DFT results

| Compound | Space group | Functional | Cell volume per atom [A^3/atom] |
|---|---|---|---|
| Sc3Au2Zn2In2 | Cm | vdW-DF3-opt2 | 19.0 |
| MoPt3 | Pm-3m | rev-vdW-DF2 | 15.4 |